Simulation summary

Formula & Symmetry & Case & Method & Remark & Result \\
\hline
rhombohedral IGZO (InGaZnO4) & R3m & Be substitutional on Ga, sublattice concentration 1/4 & DFT (PBEsol) & - & M_tot per cell 0.940 μB; highest spin moment of any atom 0.375 μB \\
orthorhombic Mg1 Pb2 S3 & Immm & (001) face, thickness t = 12.2 Å & r2SCAN meta-GGA & - & ionization potential 4.77 eV \\
cubic Ga1 Rh1 Ti1 V1 & F-43m & - & DFT-LDA & doubtful: it includes the strain energy of another functional's geometry & enthalpy of formation -0.49 eV/atom \\
trigonal Mg1 Pt1 Sc1 & P31m & Au substitutional on Pt (next to 6 Mg and 3 Sc), sublattice concentration 1/18 & r2SCAN meta-GGA & - & DOS near EF (about ±0.4 eV) 0.718 states/eV per atom \\
monoclinic Bi2 I2 S1 Se1 & Pm & - & r2SCAN+D3(BJ) & - & computed band gap 1.69 eV \\
orthorhombic Cr1 Ir3 & Pmmn & (001) face, thickness t = 9.3 Å & r2SCAN meta-GGA & - & surface formation energy 3.06 J m-2 \\
monoclinic Ba1 Ca8 Sr4 & C2/m & - & r2SCAN+SOC & doubtful: it includes the strain energy of another functional's geometry & enthalpy of formation 0.02 eV/atom \\
tetragonal Bi1 Sn4 Te5 & I4/m & (110) face, thickness t = 21.1 Å & DFT (PBEsol) & - & surface formation energy 0.32 J m-2 \\
tetragonal Ag1 Cs1 F3 & I4/mcm & O substitutional on F (5-fold site), x_O = 16.7% & DFT (PBEsol) & - & DOS near EF (about ±0.4 eV) 0.612 states/eV per atom \\
hexagonal Br1 La5 Sb3 & P6_3/mcm & neutral La monovacancy (8-fold site), 36 atoms per supercell & HSE06 hybrid DFT & - & DOS near EF (about ±0.4 eV) 0.566 states/eV per atom \\
hexagonal As1 Lu1 Pt1 & P6_3/mmc & Au substitutional on Pt, sublattice concentration 1/12 & DFT (PBEsol) & doubtful & ΔE_sub 0.72 eV \\
β-tungsten monoboride & - & vanadium substitutional on W, sublattice concentration 1/14 & MACE-MPA-0 (machine-learned potential) & - & ΔE_sub -1.23 eV \\
monoclinic Pd1 S6 Ta2 & C2/m & Br substitutional on S (site 2 of 3), sublattice concentration 1/18 & rVV10 & - & DOS near EF (about ±0.4 eV) 0.181 states/eV per atom \\
cubic Cd3 Mg1 Se4 & P-43m & - & DFT (PBEsol) & - & computed width of the largest electronic gap close to EF 0.978 eV; computed highest occupied to lowest unoccupied eigenvalue gap 0.978 eV \\
tetragonal Cu1 In1 Si1 Te4 & I-4 & Cd substitutional on In, sublattice concentration 1/5 & r2SCAN meta-GGA & - & computed width of the largest electronic gap close to EF 1.341 eV; computed highest occupied to lowest unoccupied eigenvalue gap 0.000 eV \\
Ru2CuAl3 & P4/nmm & - & r2SCAN meta-GGA & - & V/N 13.1 Å³ per atom \\